First-principles data

| Formula | Symmetry | System | Method | Result |
|---|---|---|---|---|
| Mo | Im-3m | (311) surface, 4.7 Å film | PBEsol | average nearest-neighbor distance 2.434 Å; film thickness t from the outermost nuclear positions 3.742 Å; shortest interatomic distance 2.315 Å |
| monoclinic niobium diarsenide | C2/m, monoclinic | - | PET-OMat-S+D3(BJ) (machine-learned potential) | formation energy per atom -0.5 eV per atom |